First-principles data

1. low-density a-InGaZnO₄ model with ρ = 5.24 g·cm⁻³, In atom (with a share of the trapped electrons; neighbours O at 2.12, 2.14, 2.39 and 2.43 Å; nearest metal Ga at 2.64 Å; 1.92 Å from the defect) at an O vacancy (charge 0; the missing O was bonded to 1 In, 1 Ga and 2 Zn; nearest metals Ga at 1.5 Å, In at 1.9 Å, Zn at 2.4 Å, Zn at 2.5 Å and Zn at 3.6 Å): r²SCAN (remark: a learned potential made the glass) change in s-orbital occupation in the atomic sphere relative to the same atom in the defect-free structure 0.13